RPBE//rev-vdW-DF2 run on reaction Ru(C2H5)Cp(CO)2* → RuCp(CO)2* + C2H5* on Ru(10-15) precovered with 4.1 C2H5 per nm², 1.69 nm² cell (remark: any barrier to entering the layer is left out) finished: transition-state energy referenced to the vapor-phase reactant = 1.80 eV